Simulation summary

1. tetragonal UNi₂P₂ (space group #139): PBEsol density of states N(E) averaged over approximately EF ± 0.2 eV 1.308 states/eV per atom, spin polarization around the Fermi energy 38.69 %, largest atomic spin magnetic moment 1.353 μ_B
2. orthorhombic Zr₆SeS₃ (space group #38): PBEsol GH 61.09 GPa, Young's modulus (Voigt–Reuss–Hill average) 153.6 GPa, Γ-point frequency of the computational cell's topmost phonon branch 310.5 cm⁻¹, enthalpy of mixing ΔH_mix from the I4/mmm end members Zr₃Se₂ and Zr₃S₂ 12.88 meV per atom, Poisson's ratio (Voigt–Reuss–Hill average) 0.257, longitudinal sound velocity vl (polycrystalline) 5.472 km s⁻¹
3. hexagonal Zr₂TiN (space group #194), (112̄0) surface, 6.3 Å thick film: HSE06 density of states N(E) averaged over approximately EF ± 0.2 eV 0.746 states/eV per atom
4. Ga7N3Sb2As2 (space group P1): PET-OMAD-S (machine-learned potential) GH 47.57 GPa, Young's modulus (Voigt–Reuss–Hill average) 121.0 GPa, Γ-point frequency of the computational cell's topmost phonon branch 522.8 cm⁻¹, enthalpy of mixing ΔH_mix from the R3 end members Ga₇N₃As₄ and Ga₇N₃Sb₄ 13.91 meV per atom, Poisson's ratio (Voigt–Reuss–Hill average) 0.272, longitudinal sound velocity vl (polycrystalline) 5.008 km s⁻¹